Calculated properties

Formula & Space group & System & Functional & Remark & Density of states within about 0.4 eV of the Fermi energy [states/eV per atom] \\
\hline
orthorhombic Hf$_{2}$N$_{5}$NbTaZr & Imm2, No. 44 & - & PBE & - & 0.382 \\
trigonal As$_{2}$GaIn$_{2}$Sb & P3m1, No. 156 & neutral arsenic-on-antimony antisite defect (AsSb), 24-atom supercell & LAK & - & 0.033 \\
corundum-type Ti2O3 & R-3c & Sn substituting for Ti, 25% Sn & GFN1-xTB (tight binding) & - & 0.898 \\
rhombohedral CHfN$_{3}$Ti$_{3}$ & R3m, No. 160 & molybdenum-on-titanium substitution (MoTi) (site 1 of 3), biaxial ε$_{∥}$ = +4.5% on (0001), doping level 1/12 & PBEsol & - & 0.355 \\
monoclinic W$_{3}$MoTe$_{8}$ (tungsten molybdenum telluride) & Pm, No. 6 & - & PBE+D3(BJ) & - & 0.315 \\
AlB2-type B$_{2}$Hf & - & selenium-on-boron substitution (SeB), substitution level 1/16 & PBEsol & - & 0.234 \\
tetragonal intermetallic RuIr & P4/mmm, No. 123 & - & WC & doubtful & 0.959 \\
FeS & P4/nmm & Sb substituting for S, 6.25% Sb & rev-vdW-DF2 & - & 0.667 \\
tetragonal VTaC$_{2}$ (vanadium tantalum carbide) & P4/mmm, No. 123 & - & r2SCAN & - & 0.496 \\
rhombohedral intermetallic Li$_{2}$ZrRh$_{4}$Bi & R$\bar{3}$m, No. 166 & neutral lithium-on-rhodium antisite defect (LiRh) (14-fold site), 32-atom supercell & r2SCAN+rVV10 & - & 0.349 \\
monoclinic W$_{3}$MoN$_{4}$ (tungsten molybdenum nitride) & Cm, No. 8 & - & r2SCAN+rVV10 & - & 0.519 \\
orthorhombic GePt$_{2}$Si & Pmc2$_{1}$, No. 26 & - & r2SCAN & - & 0.235 \\
tetragonal intermetallic TiW$_{4}$Ru$_{5}$ & P4/mmm, No. 123 & - & MS2 & - & 0.822 \\
orthorhombic TiVCo$_{2}$Si$_{2}$ (titanium vanadium cobalt silicide) & Pmn2$_{1}$, No. 31 & - & PBE & - & 0.807 \\
monoclinic TaWMo$_{2}$N$_{4}$ (tantalum tungsten molybdenum nitride) & P2/m, No. 10 & neutral molybdenum vacancy defect (VMo) (site 1 of 2), 32-atom supercell & PBEsol & - & 0.390 \\
tetragonal intermetallic PdIn & P4/mmm, No. 123 & (001) biaxial strain, ε$_{∥}$ = +1% & PBE & - & 0.368 \\